First-principles data

At the r²SCAN+U level, rhombohedral VGaIn$_2$O$_6$ in R3 shows a net magnetic moment of 0.00 μB/atom.
According to r²SCAN, tetragonal FeMnTiHf in P4mm has a log moment slope with log volume of 1.74 and a hydrostatic bulk modulus of 92.5 GPa.
According to r²SCAN, Y2BiO2 in I4/mmm has a mean Bader charge (Y) of 2.08 e, a mean Bader charge (Bi) of -1.28 e and a mean Bader charge (O) of -1.44 e.
At the r²SCAN level, monoclinic Sc$_5$PSe$_5$ in C2/m shows a plasma frequency of 3.36 eV, a rms Fermi velocity of 5.20 ×10⁵ m/s, a resistivity times mean free path of 23.7 ×10⁻¹⁶ Ω m², a lowest plasma frequency of 2.80 eV, a highest plasma frequency of 3.69 eV and a resistivity times mean free path along best axis of 20.6 ×10⁻¹⁶ Ω m².